First-principles data

1. bare tetragonal SrTiO3(001), SrO-ended, surface Sr atom (bonded to 8 O; 0.2 Å below the surface's top heavy atom; one of 8 alike): HSE06 ΔSCF on r²SCAN+rVV10 geometries (remark: its lab check passed, but had no case like this; the real surface's full reconstruction is left out) strontium 3d5/2 core-electron binding energy shift (ΔCEBE) from the same level in the substrate 0.89 eV